KNaHOCl (Pm); MACE-MPA-0 (machine-learned potential); volume per atom: 19.1 A^3/atom
Hf$_{2}$CuAg (Cmm2); PET-MAD-S 1.6 (machine-learned potential); volume per atom: 18.0 A^3/atom